DFT results

detailed balance with unit sticking on RPBE//rev-vdW-DF2 gives ZrBr3 on Al-terminated ZrAl3(110) with the ZrAl₃-type (D0₂₃) structure (remark: the same calculation in rev-vdW-DF2 missed its lab check on binding energies) a log10 of the thermal desorption rate constant k_des in s⁻¹ at 200 °C of -1.7, a log10 of the thermal desorption rate constant k_des in s⁻¹ at 300 °C of 1.6 and a log10 of the thermal desorption rate constant k_des in s⁻¹ at 400 °C of 3.9. detailed balance with unit sticking on optB88-vdW//rev-vdW-DF2 predicts that AlCpCl2 adsorbed on Al-terminated Ni2Al3(10-11) (remark: the same calculation in rev-vdW-DF2 missed its lab check on binding energies) has a log10 of the thermal desorption rate constant k_des in s⁻¹ at 200 °C of -10.3, a log10 of the thermal desorption rate constant k_des in s⁻¹ at 300 °C of -5.6 and a log10 of the thermal desorption rate constant k_des in s⁻¹ at 400 °C of -2.4. detailed balance with unit sticking on optB88-vdW//rev-vdW-DF2 gives SiCl3CH3 adsorbed on the (131) surface of C54-phase TiSi2 with mixed Si/Ti termination (lattice parameters a < b < c) (remark: the same calculation in rev-vdW-DF2 missed its lab check on binding energies) a log10 of the thermal desorption rate constant k_des in s⁻¹ at 200 °C of 5.8, a log10 of the thermal desorption rate constant k_des in s⁻¹ at 300 °C of 7.5 and a log10 of the thermal desorption rate constant k_des in s⁻¹ at 400 °C of 8.7. detailed balance with unit sticking on r2SCAN+rVV10//rev-vdW-DF2 predicts that SiHI3 on Co/Si-terminated CoSi2(110) (remark: the same calculation in rev-vdW-DF2 missed its lab check on binding energies; some starts fell apart, so it may be short-lived) has a log10 of the thermal desorption rate constant k_des in s⁻¹ at 200 °C of 5.2, a log10 of the thermal desorption rate constant k_des in s⁻¹ at 300 °C of 7.2 and a log10 of the thermal desorption rate constant k_des in s⁻¹ at 400 °C of 8.7. detailed balance with unit sticking on RPBE//rev-vdW-DF2 predicts that C2H2/ZrSi2(021) (c < a < b setting, Si-terminated) (remark: the same calculation in rev-vdW-DF2 missed its lab check on binding energies) has a log10 of the thermal desorption rate constant k_des in s⁻¹ at 200 °C of -2.3, a log10 of the thermal desorption rate constant k_des in s⁻¹ at 300 °C of 1.1 and a log10 of the thermal desorption rate constant k_des in s⁻¹ at 400 °C of 3.5. detailed balance with unit sticking on RPBE//rev-vdW-DF2 gives Al(C2H5)2Cl on Al/Sc-terminated Al3Sc(111) (remark: the same calculation in rev-vdW-DF2 missed its lab check on binding energies) a log10 of the thermal desorption rate constant k_des in s⁻¹ at 200 °C of 12.4, a log10 of the thermal desorption rate constant k_des in s⁻¹ at 300 °C of 13.2 and a log10 of the thermal desorption rate constant k_des in s⁻¹ at 400 °C of 13.8. detailed balance with unit sticking on RPBE//rev-vdW-DF2 gives the Ta(CH3O)5 adsorbate on an ε-TaN(10-11) slab with N termination (remark: the same calculation in rev-vdW-DF2 missed its lab check on binding energies; some starts fell apart, so it may be short-lived) a log10 of the thermal desorption rate constant k_des in s⁻¹ at 200 °C of 1.2, a log10 of the thermal desorption rate constant k_des in s⁻¹ at 300 °C of 4.9 and a log10 of the thermal desorption rate constant k_des in s⁻¹ at 400 °C of 7.4. detailed balance with unit sticking on r2SCAN+rVV10//rev-vdW-DF2 predicts that Cu(dmap)2 adsorbed on Al-terminated θ-CuAl2(001) (dmap: 1-dimethylamino-2-propoxide) (remark: the same calculation in rev-vdW-DF2 missed its lab check on binding energies; a bond is so stretched that an adsorbate may be little more than its pieces) has a log10 of the thermal desorption rate constant k_des in s⁻¹ at 200 °C of -33.2, a log10 of the thermal desorption rate constant k_des in s⁻¹ at 300 °C of -24.0 and a log10 of the thermal desorption rate constant k_des in s⁻¹ at 400 °C of -17.6. detailed balance with unit sticking on optB88-vdW//rev-vdW-DF2 predicts that BH2N(C(CH3)(NCH(CH3)2))(CH(CH3)2)(ads) on Co(0001) (remark: the same calculation in rev-vdW-DF2 missed its lab check on binding energies; a lower, chelated state may have been missed) has a log10 of the thermal desorption rate constant k_des in s⁻¹ at 300 °C of 0.2. detailed balance with unit sticking on rev-vdW-DF2 gives CH3CCH adsorbed on Al-terminated NiAl(100) (remark: this method missed its lab check on binding energies) a log10 of the thermal desorption rate constant k_des in s⁻¹ at 200 °C of -12.7, a log10 of the thermal desorption rate constant k_des in s⁻¹ at 300 °C of -7.4 and a log10 of the thermal desorption rate constant k_des in s⁻¹ at 400 °C of -3.8. detailed balance with unit sticking on rev-vdW-DF2 predicts that O3_ads on rhodium (100) (remark: this method missed its lab check on binding energies; a stray imaginary mode, so a lower structure may lie near; some starts fell apart, so it may be short-lived) has a log10 of the thermal desorption rate constant k_des in s⁻¹ at 200 °C of -16.4, a log10 of the thermal desorption rate constant k_des in s⁻¹ at 300 °C of -10.8 and a log10 of the thermal desorption rate constant k_des in s⁻¹ at 400 °C of -6.9. detailed balance with unit sticking on r2SCAN+rVV10//rev-vdW-DF2 predicts that Al(Me-amd)(C2H5)2 adsorbed on Al/Cu-terminated η2-CuAl(001) (axes b < c < a) (Me-amd: N,N'-dimethylacetamidinate) (remark: the same calculation in rev-vdW-DF2 missed its lab check on binding energies) has a log10 of the thermal desorption rate constant k_des in s⁻¹ at 200 °C of 1.6, a log10 of the thermal desorption rate constant k_des in s⁻¹ at 300 °C of 5.1 and a log10 of the thermal desorption rate constant k_des in s⁻¹ at 400 °C of 7.6. detailed balance with unit sticking on optB88-vdW//rev-vdW-DF2 gives Al(C2H5)2F on Al/Ru-terminated RuAl(110) (remark: the same calculation in rev-vdW-DF2 missed its lab check on binding energies) a log10 of the thermal desorption rate constant k_des in s⁻¹ at 200 °C of -2.0, a log10 of the thermal desorption rate constant k_des in s⁻¹ at 300 °C of 1.6 and a log10 of the thermal desorption rate constant k_des in s⁻¹ at 400 °C of 4.2. detailed balance with unit sticking on optB88-vdW//rev-vdW-DF2 gives AlH2(Me-amd) adsorbed on Ni(111) (Me-amd: N,N'-dimethylacetamidinate) (remark: the same calculation in rev-vdW-DF2 missed its lab check on binding energies; some starts fell apart, so it may be short-lived) a log10 of the thermal desorption rate constant k_des in s⁻¹ at 200 °C of -2.2 and a log10 of the thermal desorption rate constant k_des in s⁻¹ at 300 °C of 1.6. detailed balance with unit sticking on rev-vdW-DF2 gives N2 adsorbed on Ir(100) (remark: this method missed its lab check on binding energies) a log10 of the thermal desorption rate constant k_des in s⁻¹ at 200 °C of 8.4, a log10 of the thermal desorption rate constant k_des in s⁻¹ at 300 °C of 9.6 and a log10 of the thermal desorption rate constant k_des in s⁻¹ at 400 °C of 10.4.